Relaxed structures from a DFT study of the reaction SiH3CH3* → CH3* + SiH3* on Ni-terminated δ-Ni2Si(100) (axes b < a < c) precovered with 2.9 CH2CHCH2 per nm²

They can include metastable forms and reference structures, such as a clean host or a free molecule. Learned potentials proposed many of the starting structures, and made any amorphous part.

A slab (C9H15Ni48Si24), relaxed in rev-vdW-DF2 with the first 32 atoms held:
96
Lattice="10.2355 0 0 -0.551 10.2207 0 0 0 22.5" pbc="T T F"
Ni 0.311 1.679 6
Ni 7.85 4.234 6
Ni 5.154 6.789 6
Ni 2.457 9.344 6
Ni 4.737 0.949 6.646
Ni 2.041 3.504 6.646
Ni 9.58 6.059 6.646
Ni 6.883 8.614 6.646
Si 9.008 0.055 6.872
Si 6.311 2.61 6.872
Si 3.615 5.165 6.872
Si 0.918 7.72 6.872
Si 2.542 1.332 7.232
Si -0.155 3.887 7.232
Si 7.384 6.443 7.232
Si 4.687 8.998 7.232
Ni 8.507 2.226 7.459
Ni 5.81 4.782 7.459
Ni 3.114 7.337 7.459
Ni 0.417 9.892 7.459
Ni 6.777 0.401 8.104
Ni 4.081 2.956 8.104
Ni 1.384 5.511 8.104
Ni 8.923 8.067 8.104
Ni 0.762 2.154 8.508
Ni 8.3 4.709 8.508
Ni 5.604 7.264 8.508
Ni 2.907 9.819 8.508
Ni 9.268 0.329 9.154
Ni 6.571 2.884 9.154
Ni 3.874 5.439 9.154
Ni 1.178 7.994 9.154
Si 4.999 1.223 9.348
Si 2.291 3.767 9.311
Si 9.819 6.313 9.273
Si 7.132 8.881 9.316
Si 0.673 10.171 9.747
Si 8.749 2.48 9.771
Si 6.049 5.039 9.762
Si 3.381 7.607 9.752
Ni 2.795 1.607 9.938
Ni 0.073 4.125 9.928
Ni 7.608 6.685 9.929
Ni 4.949 9.265 9.947
Ni 1.845 5.948 10.493
Ni 9.334 8.551 10.495
Ni 7.234 0.884 10.617
Ni 4.537 3.433 10.615
Ni 2.488 9.377 11.013
Ni 0.315 1.644 11.101
Ni 7.791 4.189 11.1
Ni 5.128 6.781 11.107
Ni 9.522 6.003 11.493
Ni 4.734 0.947 11.59
Ni 1.99 3.51 11.553
Ni 6.889 8.568 11.562
Si 0.882 7.682 11.713
Si 3.545 5.165 11.982
Si 8.46 10.204 11.991
Si 6.273 2.57 12.085
Si 2.519 1.325 12.255
Si -0.184 3.895 12.271
Si 7.383 6.409 12.275
Si 4.688 8.982 12.269
Ni 8.5 2.174 12.535
Ni 3.044 7.371 12.478
Ni 0.454 9.819 12.483
Ni 5.746 4.756 12.564
Ni 1.34 5.613 12.866
Ni 9.022 8.027 12.87
Ni 6.791 0.342 12.998
Ni 3.995 2.962 12.992
C 2.074 7.079 14.358
C 0.218 8.839 14.361
C 8.449 1.918 14.558
C 5.442 4.568 14.587
H 1.306 6.253 14.564
H 9.67 8.029 14.568
C 1.557 8.391 14.566
C 7.928 0.58 14.773
H 9.508 2.039 14.821
C 4.103 4.047 14.783
H 3.301 4.789 14.812
H 8.117 9.998 14.81
H 7.826 2.739 14.931
H 5.566 5.623 14.867
H 3.007 6.875 14.899
H 2.273 9.145 14.915
H -0.032 9.758 14.906
C 6.594 0.208 15.015
C 3.716 2.711 14.99
H 6.259 3.933 14.95
H 5.864 0.961 15.31
H 4.441 1.961 15.305
H 2.681 2.513 15.275
H 5.837 9.412 15.355
